Simulation summary

Within ωB97M-V//r²SCAN+rVV10, the reaction GaCl3 → GaCl2* + Cl* at a full inhibitor layer of aniline (bound by aniline + OH* → C6H6N* + H2O; 4.2 per nm²), less one molecule per cell, on amorphous HfO2 film surface with an areal OH density of 6.7/nm² (cell footprint 1.19 nm²) (remark: not checked against measurements; one patch of a glass that a learned potential made) is found to have a transition-state energy (relative to the separated reactants) of -0.92 eV, an activation barrier (from the adsorbed state) of 0.25 eV and a shift of the transition-state energy by the inhibitor (inhibited less uninhibited surface, each at its best site) of 0.80 eV.